DFT results

We ran r²SCAN+rVV10 on the etch step F2(g) → F (on a further Ge and a further Si) + F (on the site's neighbour Si), with the surface's Ge-Si parted (the first reaction of F2 near the Ge-Si back bond of (*Ge)(*Si)(*SiF)GeF) on Si0.5Ge0.5(100)(2×1) with two F per dimer (one on each atom) (at a site with one Ge that starts bonded to F at 1.75, Si at 2.40, Si at 2.47 and Ge at 2.44 Å, 1.22 nm² cell) (remark: its k-points omit Γ, so the gap may be too wide; one random arrangement of the alloy) and found that its highest occupied level of the slab (before the step, relative to vacuum) is -7.05 eV and its lowest unoccupied level of the slab (before the step, relative to vacuum) is -5.64 eV.

We ran r2SCAN on a defect pair of a Si dopant on an Al site and a La monovacancy in rhombohedral LaAlO3 (R-3c) (charge state -2) (remark: such values missed their lab check) and found that its initial-state O 1s binding-energy shift from the perfect crystal (mean over 3 atoms 1.7 Å from the defect's centre) is -0.01 eV, its initial-state O 1s binding-energy shift from the perfect crystal (mean over 3 atoms 3.1 Å from the defect's centre, the lower in value of 2 sorts there) is -0.57 eV, its initial-state O 1s binding-energy shift from the perfect crystal (mean over 3 atoms 3.1 Å from the defect's centre, the higher in value of 2 sorts there) is 0.08 eV, its initial-state O 1s binding-energy shift from the perfect crystal (mean over 3 atoms 3.3 Å from the defect's centre) is -0.30 eV and its initial-state O 1s binding-energy shift from the perfect crystal (mean over 3 atoms 4.2 Å from the defect's centre) is -0.43 eV.